* BaIrPdIn2 (P4/nmm, No. 129), (100)-oriented surface, 4.7 Å thick film: vdW-DF2 (remark: doubtful) N(E) within ~0.2 eV of E_F 0.527 states/eV per atom
* LaRhAsF (P4/nmm), (101) surface, 7.3 Å film: GGA-PBEsol N(E) within ~0.2 eV of E_F 0.353 states/eV per atom
* Y3PdCu2 (P4/mmm, No. 123), (110)-oriented surface, 9.7 Å thick film: HSE N(E) within ~0.2 eV of E_F 0.669 states/eV per atom
* Sc2TaNbGe2, (001) film, about 15 Å thick, with Ti for the outermost Sc: HISS N(E) within ~0.2 eV of E_F 0.297 states/eV per atom, spin polarization P close to the Fermi level 61.01 %, max. atomic spin moment m_s 1.445 μB
* LaYRhCu, (110)-oriented slab, film thickness ~10 Å: HISS (remark: doubtful) N(E) within ~0.2 eV of E_F 0.635 states/eV per atom
* FeIr2Rh (I-4m2, No. 119): BEEF-vdW N(E) within ~0.2 eV of E_F 0.980 states/eV per atom, average band velocity magnitude at E_F 3.483 10⁵ m/s, spin polarization P close to the Fermi level 6.54 %, max. atomic spin moment m_s 2.807 μB
* VW2Ge3Si3 (I4mm), (110) surface, 9.1 Å film: r²SCAN N(E) within ~0.2 eV of E_F 0.611 states/eV per atom
* CuClI (P-1, No. 2), (100)-oriented surface, 16.2 Å thick film: PBEsol+D3(BJ) N(E) within ~0.2 eV of E_F 0.933 states/eV per atom